First-principles data

HSE06 gives CoB2S4O16 (10-1) [No. 14] (top layer O (out of 3 O), then O, S, half a layer of O, O, S, BO, 2 O (out of 3 O) and Co, from the bulk band edges) an E_vac − E_VBM of 10.25 eV.

HSE06 gives S on N's site next to Sc on Al's site in wurtzite AlN [P63mc] a binding energy Eb (positive = bound) for S(N)^• + Sc(Al)^× -> (S(N)-Sc(Al))^• of 0.02 eV and a binding energy Eb (positive = bound) for S(N)^× + Sc(Al)^× -> (S(N)-Sc(Al))^× of 0.43 eV.

HSE06 predicts that a pair made of a substitutional F impurity at the O site and a substitutional N impurity at the O site (F(O)–N(O)) in α-Al2O3 has a binding energy Eb (positive = bound) for F(O)^• + N(O)^•• -> (F(O)-N(O))^••• of -0.60 eV, a binding energy Eb (positive = bound) for F(O)^• + N(O)^• -> (F(O)-N(O))^•• of -0.15 eV, a binding energy Eb (positive = bound) for F(O)^• + N(O)^× -> (F(O)-N(O))^• of 0.15 eV, a binding energy Eb (positive = bound) for F(O)^• + N(O)′ -> (F(O)-N(O))^× of 0.73 eV and a binding energy Eb (positive = bound) for F(O)′ + N(O)′ -> (F(O)-N(O))′′ of -0.06 eV.

r2SCAN+rVV10 with HSE06 band edges gives a substitutional F impurity at the Se site (F(Se)) in Zn4CdTe4Se [No. 44] a 300 K emission peak width (FWHM) for capture of a CBM electron by the 0 charge state of 0.45 eV.